{"formula": "Na3AlF6", "sg": "P21/c", "xc": "r2SCAN+rVV10", "magnetic moment per atom [Bohr magnetons per atom]": 0.00}
{"formula": "CuGa3P2Se2", "sg": "P-4m2", "xc": "HSE06", "theoretical band-gap energy [eV]": 1.57}